Calculated properties

Formula & Case & Theory & Remark & Result \\
\hline
adsorbate layer of PF$_{3}$ on CoSi$_{2}$(111) with Si termination & lateral cell area: 1.12 nm² & RPBE//rev-vdW-DF2 & not checked against measurements & average chemisorption or physisorption energy per adsorbate at 0.9 per nm², negative if bound -0.65 eV; average chemisorption or physisorption energy per adsorbate at 1.8 per nm², negative if bound -0.62 eV; average chemisorption or physisorption energy per adsorbate at 2.7 per nm², negative if bound -0.57 eV; average chemisorption or physisorption energy per adsorbate at 3.6 per nm², negative if bound -0.30 eV; average chemisorption or physisorption energy per adsorbate at 4.5 per nm², negative if bound -0.07 eV \\
an adlayer of C6H6 on Mo(321) & 1.67 nm² cell & optB88-vdW//rev-vdW-DF2 & not checked against measurements; a forced packing, past saturation & average chemisorption or physisorption energy per adsorbate at 3.0 per nm², negative if bound -1.52 eV \\
NH$_{3}$ overlayer on Ru(10-15) & lateral cell area: 1.35 nm² & r2SCAN+rVV10//rev-vdW-DF2 & the program warned about an electronic state & average chemisorption or physisorption energy per adsorbate at 7.4 per nm², negative if bound -0.89 eV \\